DFT results

formula & symmetry & case & theory & mobility of holes computed using the full matrix elements [cm² V⁻¹ s⁻¹] \\
\hline
tetragonal TmAgTe2 & - & carriers: holes & full matrix elements in PBEsol, on HSE06's bands & 110 \\
SiP & P6_3/mmc & carriers: holes & full matrix elements in PBEsol, on HSE06's bands & 98 \\
CdZn3Se4 & P-43m & - & full matrix elements in PBEsol, on HSE06's bands & 60 \\
AgAl3Sb2Te2 & P-4m2 & carriers: holes & full matrix elements in PBEsol, on HSE06's bands & 410 \\
HgCdBe2Te4 & I-42m & carriers: holes & full matrix elements in PBEsol, on HSE06's bands & 340 \\
Cs3InBi2 & Ibam & - & full matrix elements in PBEsol, on HSE06's bands & 10 \\
rock-salt GaN & - & - & full matrix elements in PBEsol, on HSE06's bands & 92 \\
InAlSb2 & I-42d & carriers: holes & full matrix elements in PBEsol, on HSE06's bands & 490 \\
Bi2OS2 & P4/nmm & carriers: holes & full matrix elements in PBEsol, on HSE06's bands & 150 \\
ZnGa2SiSb4 & I-42m & carriers: both & full matrix elements in PBEsol, on HSE06's bands & 1300 \\
CaSnTe2 & P4/nmm & carriers: holes & full matrix elements in PBEsol, on HSE06's bands & 530 \\
wurtzite AlP & P6_3mc & carriers: holes & full matrix elements in PBEsol, on HSE06's bands & 100 \\
SiAs4S8 & I-4 & carriers: holes & full matrix elements in PBEsol, on HSE06's bands & 2 \\